Calculated properties

Q: What does r²SCAN give for the point defect V_{Ti}× in TiCuAl (P6̄m2) (36 atoms/cell)?
A: The DOS within ~0.4 eV of EF is 0.713 states/eV per atom.

Task: estimate the vdW-DF2 result for the point defect V_{Rb}× (6-fold site) in Rb₄CaBr₆ (R3̄c) (relative to the pure elements, supercell of 44 atoms) (remark: doubtful: it includes the strain energy of another functional's geometry).
Answer: energy of formation 4.55 eV

Task: estimate the HSE06 result for the point defect Ag_{Cd} in cadmium germanium nitride (CdGeN₂) (I4̄2d) (25% Ag-doped).
Answer: theoretical maximum gap around the Fermi energy 1.271 eV and theoretical energy of the lowest unoccupied state relative to the highest occupied state 0.000 eV

Q: What does HSEsol give for RuPt₅ (P4/mmm)?
A: The DOS within ~0.2 eV of EF is 1.029 states/eV per atom.